Calculated properties

orthorhombic F6NO2Ru [Cmmm], external pressure of 4.5 GPa by HSE06+D3(BJ) => lowest optical phonon at the zone centre (negative if imaginary) -30.94 cm⁻¹
monoclinic BrCl2HRb4 [P2/m], -1% uniaxial strain parallel to [100] by PET-OMAD-S (machine-learned potential) => lowest optical phonon at the zone centre (negative if imaginary) 36.31 cm⁻¹
cubic FNa3Te [Pm-3m], -2.4% biaxial strain parallel to (001), zero out-of-plane strain by DFT (r2SCAN) => lowest optical phonon at the zone centre (negative if imaginary) 121.3 cm⁻¹
cubic InLiRh2 [Fm-3m] by CHGNet 0.3.0 (machine-learned potential) => lowest optical phonon at the zone centre (negative if imaginary) 120.2 cm⁻¹
orthorhombic AlNi2 [Cmc2_1] by hybrid DFT (HSE06) => lowest optical phonon at the zone centre (negative if imaginary) 85.63 cm⁻¹
hexagonal GeNbPt [P6_3mc] by PET-OMAD-S (machine-learned potential) => lowest optical phonon at the zone centre (negative if imaginary) 82.26 cm⁻¹
V3Ta2NbC6 [P-3m1] by DFT (PBEsol) => lowest optical phonon at the zone centre (negative if imaginary) 85.60 cm⁻¹, resistivity from phonons at 300 K (in the basal plane) 32.27 μΩ cm, resistivity from phonons at 300 K (along c) 38.36 μΩ cm, electron-phonon coupling constant λ 0.771, electrons' mean free path at 300 K 3.422 nm
Sn3SiGe4 [Amm2] by hybrid DFT (HSE06) => lowest optical phonon at the zone centre (negative if imaginary) 46.05 cm⁻¹
tetragonal N5Nb4 [I4/m], -0.75% uniaxial strain parallel to [100] by MACE-MPA-0 (machine-learned potential) => lowest optical phonon at the zone centre (negative if imaginary) 84.54 cm⁻¹
cubic HfInPtRh [F-43m] by DFT (PBEsol) => lowest optical phonon at the zone centre (negative if imaginary) 84.72 cm⁻¹
rhombohedral C2MgMnO6 [R-3] by PET-OMat-S (machine-learned potential) => lowest optical phonon at the zone centre (negative if imaginary) 171.0 cm⁻¹
tetragonal Mo2SbTi [P4_2/mmc] by SevenNet-0 (machine-learned potential) => lowest optical phonon at the zone centre (negative if imaginary) 81.46 cm⁻¹
monoclinic ordered Mg0.4Cd0.2Hg0.2Zn0.2Se [Cm] by SevenNet-l3i5 (machine-learned potential) => lowest optical phonon at the zone centre (negative if imaginary) 30.41 cm⁻¹
triclinic ordered Al0.25In0.75P0.5As0.25Sb0.25 [P1] by DFT (PBEsol) => lowest optical phonon at the zone centre (negative if imaginary) 54.59 cm⁻¹
orthorhombic ordered Ba0.5Sr0.5 [Cmmm] by MACE-MPA-0 (machine-learned potential) => lowest optical phonon at the zone centre (negative if imaginary) 23.98 cm⁻¹
orthorhombic AgAu2Cu3In2 [C222] by SevenNet-l3i5 (machine-learned potential) => lowest optical phonon at the zone centre (negative if imaginary) 25.07 cm⁻¹
trigonal CdPbS3Sn [P3m1] by DFT (r2SCAN) => lowest optical phonon at the zone centre (negative if imaginary) 40.53 cm⁻¹
tetragonal CoMgO2 [P4/mmm] by DFT (LDA) (remark: not the ground state; doubtful) => lowest optical phonon at the zone centre (negative if imaginary) 208.3 cm⁻¹
hexagonal CGePb2 [P6_3mc] by DFT (PBEsol) => lowest optical phonon at the zone centre (negative if imaginary) 20.90 cm⁻¹
Ga2InB2P5 [Cm] by DFT (r2SCAN) => lowest optical phonon at the zone centre (negative if imaginary) 71.09 cm⁻¹
orthorhombic Ge3Mn4PbSr2 [Amm2] by DFT (PBEsol) => lowest optical phonon at the zone centre (negative if imaginary) 63.05 cm⁻¹
L12 NiAu3 [Pm-3m] by DFT (r2SCAN) => lowest optical phonon at the zone centre (negative if imaginary) 83.73 cm⁻¹
monoclinic HfMoS8Sn2 [C2/m] by DFT (PBEsol) => lowest optical phonon at the zone centre (negative if imaginary) -67.77 cm⁻¹
tetragonal Ag2CuIn [P4/mmm] by DFT (LDA) => lowest optical phonon at the zone centre (negative if imaginary) 86.41 cm⁻¹
Al2B2P3As [P3m1] by BEEF-vdW => lowest optical phonon at the zone centre (negative if imaginary) 64.36 cm⁻¹
tetragonal Ag3Au [I4/mmm], -1% (001) biaxial strain by DFT (r2SCAN) => lowest optical phonon at the zone centre (negative if imaginary) 89.84 cm⁻¹
trigonal ordered Ga0.5Al1.5NAs [P3m1] by PET-OMat-S (machine-learned potential) => lowest optical phonon at the zone centre (negative if imaginary) 60.17 cm⁻¹
tetragonal As2BaIr2 [I4/mmm] by rev-vdW-DF2 => lowest optical phonon at the zone centre (negative if imaginary) 77.49 cm⁻¹
Na2GeMoN4 [I-4] by DFT (r2SCAN) => lowest optical phonon at the zone centre (negative if imaginary) 128.7 cm⁻¹, mean electronic relative permittivity 5.211, long-wavelength refractive index (mean over directions) 2.283, birefringence (extraordinary less ordinary index) 0.026
tetragonal CsF4TlZn [I4mm] by PET-MAD-S 1.6 (machine-learned potential) => lowest optical phonon at the zone centre (negative if imaginary) 36.29 cm⁻¹
rhombohedral Al6As5GaP2 [R3m] by PET-OMat-S (machine-learned potential) => lowest optical phonon at the zone centre (negative if imaginary) 39.49 cm⁻¹
cubic MnNi3S4 [P-43m], -1.5% (110) biaxial strain by DFT (r2SCAN) => lowest optical phonon at the zone centre (negative if imaginary) 123.5 cm⁻¹